Q: What does B2GP-PLYP-D3(BJ)//ωB97X-D3(BJ) give for the gas-phase ion-pair formation e⁻ + Rh(CO)(PMe3) → Rh(CO)⁻ + PMe3⁺ + e⁻ (remark: not checked against measurements)?
A: The thermochemical threshold E_th(0 K) is 8.08 eV.

Task: estimate the B2GP-PLYP-D3(BJ)//ωB97X-D3(BJ) result for the gas-phase dissociative electron attachment e⁻ + CoH(CO)2 → CoH(CO)⁻ + CO (remark: not checked against measurements; the double hybrid and the other functionals disagree).
Answer: thermochemical threshold E_th(0 K) 0.57 eV

Task: estimate the B2GP-PLYP-D3(BJ)//ωB97X-D3(BJ) result for the gas-phase dissociative electron attachment e⁻ + SnH2(py) → SnH2⁻ + pyridine (py: pyridine) (remark: not checked against measurements).
Answer: thermochemical threshold E_th(0 K) -0.13 eV

Q: What does r2SCAN-D4//ωB97X-D3(BJ) give for the gas-phase ion-pair formation e⁻ + MnCpF → MnF⁺ + Cp⁻ + e⁻ (remark: not checked against measurements)?
A: The thermochemical threshold E_th(0 K) is 9.53 eV.

Task: estimate the CCSD(T)//ωB97X-D3(BJ) result for electron-impact dissociative attachment of SiH2FBr gas forming SiH2Br and F⁻ (remark: not checked against measurements).
Answer: thermochemical threshold E_th(0 K) 3.20 eV

Q: What does r2SCAN-D4//ωB97X-D3(BJ) give for the gas-phase ion-pair formation e⁻ + GaMe2(OSiMe3) → GaMe(OSiMe3)⁺ + CH3⁻ + e⁻ (remark: not checked against measurements)?
A: The thermochemical threshold E_th(0 K) is 9.44 eV.

Task: estimate the PBE0-D3(BJ)//ωB97X-D3(BJ) result for the gas-phase dissociative electron attachment e⁻ + Al(EtCp)Me2 → AlMe2 + EtCp⁻ (remark: not checked against measurements).
Answer: thermochemical threshold E_th(0 K) 1.65 eV

Q: What does B2GP-PLYP-D3(BJ)//ωB97X-D3(BJ) give for the gas-phase ion-pair formation e⁻ + TeMe(vinyl) → TeMe⁻ + C2H3⁺ + e⁻ (remark: not checked against measurements)?
A: The thermochemical threshold E_th(0 K) is 9.61 eV.